Calculated properties

Cu segregated to the coincidence interface between Mo(110) and Ti(0001), most stable site, one solute atom per 1.05 nm², matched at 15:14 surface cells, rotated by 0.4°, Ti strained by 1.4% and -0.6% by r2SCAN meta-GGA (remark: an idealized interface, with no sites tried inside the Ti; the partner has distorted) -> nearest Ti neighbor distance of the Cu solute 2.53 Å, nearest Mo neighbor distance of the Cu solute 2.66 Å, magnetic moment of the Cu solute (Hirshfeld) 0.04 μB, Voronoi volume VV of solute Cu 15.3 Å³